DFT results

Calculations on a surface Si atom (bonded to 3 Si, and to N of the adsorbate; 0.3 Å below the adsorbate-free surface's top heavy atom; one of 2 alike) beside intact adsorbed Al(NMe2)3 on bare Si(100) in the p(2×2) buckled-dimer reconstruction (adsorbed at a surface density of 0.85 × 10¹⁴ per cm²) with HSE06 ΔSCF on r²SCAN+rVV10 geometries (remark: its lab check passed, but had no case like this) yield a BE(Si 2p3/2) relative to E_vac of the surface prior to adsorption (single-line experimental calibration) of 104.90 eV and a Si 2p3/2 chemical shift referenced to the substrate's own Si 2p3/2 line of 0.61 eV. With ωB97M-V//ωB97X-D3(BJ), we obtain for the gas-phase dissociative electron attachment e⁻ + IrFCl3 → IrCl3⁻ + F (remark: not checked against measurements; a ground state's spin is unsure) a thermochemical threshold E_th(0 K) of -0.51 eV. Calculations on a Zn atom (bonded to 4 O; 3.64 Å from the defect) at interstitial H (charge +1; as a hydroxyl; nearest metals Ga at 2.4 Å, Ga at 2.6 Å, In at 2.6 Å, Ga at 2.8 Å and Ga at 2.9 Å) in a-InGaZnO (In:Ga:Zn = 1:4:1) with DFT-r2SCAN (remark: not checked against measurements; a learned potential made the glass; includes a lasting rearrangement of the glass; without the cell's charged background, about 0.2 eV higher per unit of positive charge; with the core hole its sign may differ) yield an initial-state contribution to the Zn 1s binding energy shift from the average over Zn atoms in the defect-free film of -0.17 eV and an initial-state zinc 1s core-electron binding energy minus that of the same atom without the defect of 0.09 eV. Calculations on an In atom (bonded to 4 O; to 6 O without the defect; 3.01 Å from the defect) at interstitial H (charge +1; as a hydroxyl; nearest metals Ga at 2.4 Å, Ga at 2.6 Å, In at 2.7 Å, In at 2.8 Å and Ga at 2.9 Å) in amorphous InGaZnO4 (cooled at 270 K/ps) with HSE06 on r²SCAN geometries (remark: such values missed their lab check, which had only other elements; a learned potential made the glass) yield a ¹¹⁵In nuclear quadrupole coupling constant (C_Q) of 276 MHz.